{"formula": "Sr2ScTaO6", "sg": "R-3", "xc": "LC-ωPBE", "volume [Å³/atom]": 13.0}
{"formula": "Ba4O5Pb", "sg": "I4", "case": "under biaxial strain of +1% in the (001) plane", "xc": "GGA-PBEsol", "volume [Å³/atom]": 20.3}